CH₄/Si(111):F, with each top-layer Si bonded to a single F, coverage 0.87 × 10¹⁴ cm⁻², molecular state | HSE06-D3//r2SCAN+rVV10 (remark: not checked against measurements; an idealized termination) | adsorption energy (negative if bound) -0.10 eV
HCl adsorbed on Al-terminated θ-CuAl2(001) precovered with 19.2 H per nm², 1.46 nm² cell | rev-vdW-DF2 (remark: this method missed its lab check on clean surfaces) | adsorption energy E_ads (negative = bound) -0.16 eV
octafluorocyclobutane adsorbed on fluorinated rutile SnO2(110), with 4.7 terminal F and 4.7 bridging F per nm², coverage 0.78 per nm², intact | r2SCAN+rVV10 (remark: not checked against measurements; depends on the slab's thickness) | adsorption energy (negative if bound) -0.51 eV
Ru(tmm)(CO)3 adsorbed on Ru(10-15) precovered with 8.9 O per nm², 1.69 nm² cell, tmm: trimethylenemethane | RPBE//rev-vdW-DF2 (remark: the same calculation in rev-vdW-DF2 missed its lab check on clean surfaces; the layer rearranges into a higher form than its reference, and a lower one may exist; an adsorbed state may be short-lived; the layer has a lower arrangement that the search missed; the search may have missed a lower arrangement of the layer) | adsorption energy E_ads (negative = bound) -0.08 eV
Ru(CO)₅ on CH₃-covered, Al-terminated RuAl(100) (CH₃ coverage 6.2 nm⁻²), supercell area of 1.61 nm² | RPBE//rev-vdW-DF2 (remark: the same calculation in rev-vdW-DF2 missed its lab check on clean surfaces) | adsorption energy E_ads (negative = bound) 1.92 eV | weakening of adsorption relative to the clean surface (positive if weaker) 2.33 eV
atomic I adsorbed on Ni/Si-terminated NiSi(111) precovered with 0.6 iPr-dad per nm², 1.54 nm² cell, iPr-dad: 1,4-diisopropyl-1,4-diazabutadiene | optB88-vdW//rev-vdW-DF2 (remark: the same calculation in rev-vdW-DF2 missed its lab check on clean surfaces) | adsorption energy E_ads (negative = bound) -2.91 eV
BH₃ on N(CH₃)₂-precovered Mo(110) (2.7 N(CH₃)₂/nm²), supercell area of 1.12 nm² | rev-vdW-DF2 (remark: this method missed its lab check on clean surfaces) | adsorption energy E_ads (negative = bound) -3.02 eV | weakening of adsorption relative to the clean surface (positive if weaker) -0.05 eV
TiF4 adsorbed on bare monoclinic HfO2(-111), coverage 0.76 per nm², intact | ωB97M-V//r2SCAN+rVV10 (remark: not checked against measurements) | adsorption energy (negative if bound) -3.08 eV